Pd1 Sn1 Tm1 (No. 62) by r²SCAN → mass per unit volume 10.22 g/cm³, energy relative to competing phases 18 meV per atom, total DOS at the Fermi energy 0.37 per eV per atom